Computed values

short-circuited metal-ferroelectric-metal capacitor with (001)-oriented Pca21 ZrO2 and RuAl(110) electrodes, 8 cation planes thick, CsCl-type RuAl strained to fit the film, abrupt single-domain model, polarization counted from cubic fluorite, polarized from bottom to top, with one O moved from the film's outermost layer into the electrode at the bottom interface, one per 80 Å², neutral cell
functional: r²SCAN+rVV10
remark: not checked against measurements
relaxed distance from the displaced O to its nearest Al neighbor: 1.81 Å